Simulation summary

Task: estimate the r2SCAN+rVV10 result for Na2BaSbH (P4/mmm).
Answer: volume 26.4 Å³/atom

Q: What does optB86b-vdW give for monoclinic Ge5Te4Br2 (No. 8)?
A: The density is 5.41 g cm⁻³ and the ΔE vs. competing phases is 31 meV atom⁻¹.